Computed values

| formula | space group | case | method | remark | result | expt. |
|---|---|---|---|---|---|---|
| zinc oxide | - | - | HSE06@PBE | - | calculated energy band gap 2.5 eV | band gap = 3.2 eV (bulk) |
| HfZr2N3 | I4/mmm | - | WC | - | density of states within about 0.2 eV of the Fermi energy 0.317 states/eV per atom | - |
| HfTiSi4 | Amm2 | (010) surface, 5.4 Å film | PBEsol | - | density of states within about 0.2 eV of the Fermi energy 0.753 states/eV per atom | - |
| NbMoS4 | - | substitutional Bi impurity at the Mo site (BiMo) in a sheet, -1% in-plane biaxial strain, 25% Bi doping | rSCAN | - | work function Φ 6.1 eV | - |
| molybdenum ditelluride | P21/m, #11 | two-dimensional crystal, layer count 1 | PBE+D3(BJ) | - | average nearest-neighbor distance ⟨dNN⟩ 2.731 Å; vertical distance between the top and bottom atoms 4.141 Å; lattice constant a 3.371 Å; lattice constant b 6.353 Å | - |
| NaSnSb | P63mc, #186 | neutral interstitial Cu (Cu_i), 24-atom supercell | r2SCAN | - | maximum change in position of a host atom 0.294 Å | - |
| SnGeS4 | P2/m | sheet, 1 layer | r²SCAN+rVV10 | - | electron affinity (EA) 5.6 eV | - |
| CuCdSn2O6 | R3, #146 | - | revPBE | - | net spin moment 0.1 μ_B/atom | - |
| hafnium disilicide | - | (001) slab, approx. thickness 9 Å, Ta instead of the outermost Hf | PBE+SOC | - | density of states within about 0.2 eV of the Fermi energy 0.343 states/eV per atom | - |
| In3Al2P3As2 | Cm, #8 | - | PBEsol | - | formation energy -0.3 eV per atom | - |
| lithium iron arsenide | - | (100) slab, approx. thickness 8 Å, Na instead of the outermost Li | LDA | - | net spin moment 0.4 μ_B/atom | - |
| MoIrCuAl6(100) surface | I4mm, #107 | 8.0 Å slab | PBE | - | density of states within about 0.2 eV of the Fermi energy 0.493 states/eV per atom | - |
| TiPtSTe3 | Pm | sheet, 1 layer | LDA (VWN) | - | calculated energy band gap 0.0 eV | - |
| hcp titanium(0001) surface | - | 20.9 Å slab | PBE | - | surface formation energy 1.9 J/m^2 | Ti (P63/mmc): mean surface energy = 1.7 J/m² |
| GaVC2(11-20) surface | R3m, #160 | 9.8 Å slab | optB86b-vdW | - | electron affinity (EA) 4.1 eV | - |
| HfTi2N3 | I4/mmm | (110) surface, 4.4 Å film | r²SCAN+rVV10 | - | density of states within about 0.2 eV of the Fermi energy 0.477 states/eV per atom | - |
| AlInPAs | Pm, #6 | - | RPBE | doubtful: it includes the strain energy of another functional's geometry | energy of mixing ΔE_mix (reference states: In2PAs and Al2PAs, both in space group Pm) 17.14 meV/atom | - |
| silicon(111) surface | - | 18.9 Å thick hydrogen-passivated film | PBE | - | z_max − z_min of the non-H nuclei in the slab 16.51 Å; shortest distance between non-H atoms 2.359 Å | - |
| Ta2VCN2 | Amm2, #38 | - | LDA | - | mean atomic volume 11 Å³/atom | - |
| β-lanthanum | - | substitutional Y dopant (YLa), 1 out of 27 | PBEsol | - | density of states within about 0.4 eV of the Fermi energy 1.628 states/eV per atom | - |
| LaYB6C6 | R3m, #160 | - | PBEsol | - | volumetric mass density 4.476 g/cm³; average nearest-neighbor distance ⟨dNN⟩ 1.665 Å; lattice constant a 6.133 Å; unit cell dimension c 12.46 Å; mean separation ⟨d⟩ between lanthanum and its 6 closest neighbors 2.631 Å; mean separation ⟨d⟩ between yttrium and its 6 closest neighbors 2.571 Å | - |
| In2S3 | R-3c | (0001) surface, 11.6 Å film | LDA | - | surface formation energy 0.3 J/m^2 | - |
| PtSSe | P-3m1, #164 | neutral S self-interstitial (S_i), 24-site supercell, all Δμ = 0 relative to the elemental phases | PBE+D3(BJ) | - | energy of formation 2.6 eV | - |
| WS2 | - | neutral W vacancy in a sheet, 36-atom cell | revTPSS | - | electron affinity (EA) 5.4 eV | - |